First-principles data

Boltzmann equation in the hybrid HSE06 predicts that Sr9Sn3N2 in No. 164 (remark: without scattering by electrons or spins, k-mesh untested; metallic, and in good metals electrons carry most of the heat; the lattice part leaves out scattering by electrons, so may be too high) has a κph anisotropy ratio (max/min, 300 K, HSE06-BTE) of 1.17, a κL along the lowest-κL direction (HSE06, 300 K) of 1.08 W/(m·K) and an average lattice thermal conductivity at room temperature from the Boltzmann transport equation (HSE06) of 1.20 W/(m·K).
r2SCAN meta-GGA gives the (0001) facet of ZrFe3Ge2 in No. 194 a work function of 2.63 eV.